Calculated properties

Q: What does PET-OMAD-S (machine-learned potential) give for a (110)-oriented RuPt5Pd4 surface [#123] (5.8 Å thick film)?
A: The surface formation energy is 2.13 J/m^2.

Q: What does HSE06 give for the Ga_Zn defect in Sc2ZnO4 spinel (substituted fraction x = 1/4)?
A: The ΔE_sub is 1.61 eV.

Q: What does PBEsol give for a (11-20)-oriented RhCoPt2 surface [#166] (5.4 Å thick film)?
A: The magnetization M is 0.70 μB/atom.

Q: What does r²SCAN give for the Ni_Fe defect in D019 Fe3Ge (Ni doping level: 8.33%)?
A: The N(E) within ~0.4 eV of EF is 0.567 states/eV per atom, the spin polarisation of the electronic states near the Fermi level is -27.85 %, the net spin magnetization integrated over the cell is 28.67 Bohr magnetons and the largest atomic spin magnetic moment is 2.746 Bohr magnetons.

Q: What does PBEsol give for a (101)-oriented BaSr2Sc2O6 surface [#139] (12.0 Å thick film)?
A: The surface formation energy is 0.69 J/m^2.

Task: estimate the vdW-DF-cx result for LuBiO2 [#166].
Answer: bulk modulus B0 115 GPa

Task: estimate the rVV10 result for TlGeF2Br [#2] (remark: doubtful: this method may have relaxed the cell to another structure than the given one).
Answer: calculated maximum gap around the Fermi energy 2.671 eV and calculated HOMO-LUMO gap 2.671 eV

Task: estimate the r²SCAN result for a (001)-oriented chromium antimony trisulfide surface [#62] (12.5 Å thick film).
Answer: largest atomic spin magnetic moment 2.936 Bohr magnetons

Task: estimate the HSE06 result for the Co_Si defect in zinc metasilicate [#72] (substituted fraction x = 1/8) (remark: doubtful: it includes the strain energy of another functional's geometry).
Answer: ΔE_sub 6.99 eV

Q: What does r²SCAN give for CaYLuO4 [#36]?
A: The average distance d_avg from Y to the 6 nearest atoms is 2.285 Å.

Task: estimate the SOGGA11 result for the V_Pt⁰ defect in Co2Pt [#62] (supercell of 24 atoms).
Answer: N(E) within ~0.4 eV of EF 1.258 states/eV per atom, spin polarisation of the electronic states near the Fermi level -59.28 %, net spin magnetization integrated over the cell 30.88 Bohr magnetons and largest atomic spin magnetic moment 1.827 Bohr magnetons

Task: estimate the HSE06 result for the Pb_Ti defect in Ti2AlN [#194] (Pb doping level: 25%) (remark: doubtful: the average over energy may be far from the value at the Fermi level itself, and can even change the other way).
Answer: N(E) within ~0.4 eV of EF 0.349 states/eV per atom